{"formula": "oxygen-deficient antipolar Pbca HfO2 with cation fractions of 6.25% Gd and 3.12% Ti compensated by vacancies at 1.56% of the oxygen positions", "case": "unstressed, disorder represented by a single Hf29Gd2TiO63 quasirandom cell", "xc": "r²SCAN+rVV10", "mean Bader charge of Gd [e]": 2.21, "mean Bader charge of Hf [e]": 2.73, "mean Bader charge of Ti [e]": 2.35, "mean Bader charge of O [e]": -1.36}
{"formula": "S-site Cl in free-standing 1T-HfS2 single layer", "xc": "rev-vdW-DF2", "remark": "a shallow level, mostly set by the cell's size; depends on the cell's size; such values missed their lab check", "transition level above valence band (+1/0) [eV]": 1.00, "transition level below conduction band (+1/0) [eV]": 0.23, "transition level relative to the vacuum level (+1/0) [eV]": -5.52}
{"formula": "gallium arsenide", "sg": "F-43m", "case": "Zn_i at the As-terminated core of the 90° Shockley partial, Burgers vector 1/6⟨112⟩, line along ⟨110⟩, glide plane (111), core structure: glide set, with the double-period reconstruction, one defect per 16.0 Å of line", "xc": "HSE06 on r²SCAN geometries", "remark": "the same calculation in r2SCAN missed its lab check in Si; the core shifts or is rebuilt, so it depends on the defects' spacing; includes the potential of a charged line, which depends on the cell", "binding energy to the dislocation (positive if they attract, Fermi level at mid-gap, charge -2 at the core and +2 in the bulk) [eV]": 2.02}
{"formula": "thermal ALD of RuAl on Al-terminated RuAl(100) from Ru(acac)3, then Al(C2H5)3", "case": "doses: 10 Pa for 2 s then 100 Pa for 10 s, with 5 s purges, acac: acetylacetonate", "xc": "a mean-field microkinetic model on rev-vdW-DF2 (worse than guessing on published processes)", "remark": "this model missed its lab check; the model has no sink for the precursor's carbon, so any that stays limits growth; saturation is unsure, as dense layers rebuild the surface; no growth of RuAl, with solid Al2O3 favoured; that may be false, as this functional puts deposition too far uphill; the co-reactant alone keeps depositing its own metal; not yet steady", "net Al growth per cycle (200 °C) [atoms/nm²]": 0.047, "net Ru growth per cycle (200 °C) [atoms/nm²]": 0.0098}
{"formula": "amorphous In-Ga-Zn oxide (In:Ga:Zn = 1:1:2)", "case": "O atom (bonded to 2 Ga and 1 Zn; to 1 In, 2 Ga and 1 Zn without the defect; 2.76 Å from the defect) at interstitial H (charge -1; as a hydroxyl; nearest metals Ga at 2.4 Å, In at 2.6 Å, Zn at 2.9 Å, Ga at 3.1 Å and Ga at 3.3 Å)", "xc": "LAK on r²SCAN geometries", "remark": "such values missed their lab check; a learned potential made the glass; metals trap two of the electrons, and in HSE06 such forms are almost never as stable as charge +1; includes a lasting rearrangement of the glass", "quadrupole coupling C_Q of ¹⁷O [MHz]": 4.14}
{"formula": "aqueous conversion of [RuF2(OH)4]²⁻ (octahedral, triplet) to [RuF2(OH)4]²⁻ (octahedral, singlet)", "xc": "ωB97M-V/SMD//B3LYP-D4 with no outer waters", "remark": "not checked against measurements", "standard Gibbs energy change at 25 °C [kJ/mol]": 64.6}
{"formula": "adsorbed CH3NH2 on Ru(0001)", "xc": "r²SCAN+rVV10//rev-vdW-DF2", "remark": "the same calculation in rev-vdW-DF2 missed its lab check", "adsorption energy (negative if bound) [eV]": -1.52, "formation energy (against CH4(g), NH3(g) and H2(g)) [eV]": -0.38}
{"formula": "H scission step SiH2OC(CH3)(CHC(CH3)(O))* → SiHOC(CH3)(CHC(CH3)(O))* + H* on the Si termination of CoSi2(111)", "xc": "optB88-vdW//rev-vdW-DF2", "remark": "the same calculation in rev-vdW-DF2 missed its lab check; no saddle, as the path falls straight to the products; the top lies below the separated reactants or products", "energy of the proposed path's top above the adsorbed reactant [eV]": -0.07}
{"formula": "AlMe2(OiPr) adsorbed on bare NiSi(010), in the setting Pnma, whose b is the shortest axis", "case": "molecular adsorbate, areal density 0.44 nm⁻²", "xc": "r²SCAN+rVV10", "remark": "the thin slab distorts; the surface is metastable, as it has a lower form; at best metastable, as a reacted form is lower in r2SCAN+rVV10", "shortest bond from adsorbate Al to surface Ni [Å]": 2.40, "shortest bond from adsorbate C to surface Ni [Å]": 2.30, "shortest bond from adsorbate O to surface Si [Å]": 1.75, "largest change in Al-O bond length on adsorption [Å]": 0.206, "largest change in Al-C bond length on adsorption [Å]": 0.084, "largest change in C-O bond length on adsorption [Å]": 0.060}
{"formula": "splitting of the Ge-Ge bond by HF under aqueous conditions in the GeH2(GeH3)-GeH3 cluster representing germanium", "case": "3 extra explicit H2O, [etchant] = 1 M, direct route, no adduct", "xc": "DLPNO-CCSD(T)/CBS//B3LYP-D4 plus ωB97M-V/SMD solvation", "remark": "this method missed its lab check", "Gibbs energy of the reactant complex relative to the separated reactants (25 °C) [kJ/mol]": 27.2, "Gibbs energy of the transition state relative to the separated reactants (Ge-F forms, Ge-Ge breaks and 4 H transfers, 25 °C) [kJ/mol]": 179.1, "Gibbs energy of the product complex relative to the separated reactants (25 °C) [kJ/mol]": 41.9}
{"formula": "Si(nPr)(OMe)3 adsorbed on hydroxylated anatase TiO2(001), with 4.7 terminal OH per nm²", "case": "molecular adsorbate, areal density 0.78 nm⁻²", "xc": "ωB97M-V//r²SCAN+rVV10", "remark": "not checked against measurements; the real surface's reconstruction is left out", "adsorption energy (negative if bound) [eV]": -1.84}
{"formula": "amorphous 1:4:1 indium-gallium-zinc oxide", "case": "Zn atom (bonded to 5 O at 1.97 to 2.12 Å), defect-free, melt-quenched sample 2", "xc": "r²SCAN with semicore states", "remark": "such values missed their lab check; a learned potential made the glass", "quadrupole coupling C_Q of ⁶⁷Zn [MHz]": 15.8}
{"formula": "bare (0001)-oriented Ru relative to (0001)-oriented β-Si3N4 with surface group densities of 6.0 nm⁻² for OH and 6.0 nm⁻² for NH", "case": "initial uptake of tricarbonyl(trimethylenemethane)ruthenium after the inhibitor 3-hexyne (100 Pa; a layer with a one-molecule gap in each cell wherever it stays), precursor pressure at the surface 10 Pa", "xc": "transition-state theory on rev-vdW-DF2//r²SCAN+rVV10 (no better than guessing on published processes)", "remark": "this method missed its lab check on sticking probabilities; first steps on ideal surfaces, not a film's selectivity; the slab has a lower form; this approach missed its lab check on selectivity; uptake on Ru(0001) is rough; uptake on hydroxylated Si3N4 may be too low", "log10 of the uptake rate on Ru(0001) over that on hydroxylated Si3N4 (150 °C)": -0.5}
{"formula": "rutile SnO2", "sg": "P42/mnm", "case": "Mo on Sn's site, in the growth that favours it most, with chemical potentials relative to the elements of -0.73 eV for Mo and 0 eV for Sn", "xc": "r²SCAN with HSE06 band edges", "remark": "not checked against measurements", "formation energy with Fermi level at valence band top (charge +2) [eV]": -3.79, "formation energy with Fermi level at valence band top (charge +1) [eV]": -2.33, "formation energy with Fermi level in mid gap [eV]": -0.93}
{"formula": "wurtzite AlN", "sg": "P63mc", "case": "N on Al's site, charge -2, spin 1, about Cs symmetry, nucleus: Al with 4 N at 1.88 to 1.89 Å, 4.47 Å from the atom with the most spin, mean of 2 alike", "xc": "r²SCAN on HSE06 geometries", "remark": "the isotropic part lacks core polarization", "isotropic ²⁷Al hyperfine coupling a [MHz]": 2.82, "axial ²⁷Al hyperfine coupling b (A∥ = a + 2b) [MHz]": 0.39}
{"formula": "MeOH adsorbed on TiN(111), with a full layer of O in the places of the next N, and H on one O in three", "case": "molecular adsorbate, areal density 1.08 nm⁻²", "xc": "r²SCAN+rVV10", "remark": "not checked against measurements; an idealized termination", "adsorption energy (negative if bound) [eV]": -0.71}